Computed values

MACE-MPA-0 (machine-learned potential) run on YTi2Co3 in P4/mmm finished: atomic volume = 15.0 A^3/atom
DFT-PBEsol run on MnSn4Te5 in I4, neutral Cu interstitial, 30-atom cell (remark: not the ground state) finished: max. displacement of host atoms = 0.665 Å
DFT-r2SCAN run on Rb3NiF7 in P4/mbm, neutral V_Rb (10-fold site), periodic cell with 44 atoms finished: average nearest-neighbor outward relaxation at the defect site = 0.090 Å, max. displacement of host atoms = 0.253 Å
DFT-HSE06 run on TiGeO4 in I41md finished: calculated largest energy gap near the Fermi level = 3.168 eV, calculated energy separation between the highest filled and lowest empty states = 3.168 eV
DFT-PBEsol run on Pb5STe4 in C2/m, (010) surface, 9.0 Å film finished: surface energy σ = 0.32 J/m²
DFT-HSE06 run on β-Ta2N, P_N (site 2 of 2), substituted fraction x = 1/9 finished: substitution energy E_sub = 2.92 eV
HSEsol run on GdSI in Pmmn, 2D sheet, 2-layer slab finished: effective mass of electrons = 0.54 m_0
DFT-r2SCAN run on TaNbGe in Pnma finished: average DOS within approximately ±0.4 eV of the Fermi level = 0.361 states/eV per atom